Calculated properties

* HfCl2(NH2)2 → HfCl(NH2)2 + Cl (gas phase): B2GP-PLYP-D3(BJ)//ωB97X-D3(BJ) (remark: not checked against measurements) dissociation energy at 0 K 5.41 eV
* unimolecular gas-phase decomposition of Te(SiH3)2 to Te(SiH3) + SiH3: PBE0-D3(BJ)//ωB97X-D3(BJ) (remark: not checked against measurements) dissociation energy at 0 K 2.67 eV